CaPtPdGa2 (I-4m2), Sn substituting for Ga, 1 in 10 by r2SCAN+SOC → substitution energy E_sub 0.52 eV
Cu1 Mo1 Ti1 (P4/nmm), Ti-site Ta, 1 in 8 by hybrid DFT (HSE06) → substitution energy E_sub 0.41 eV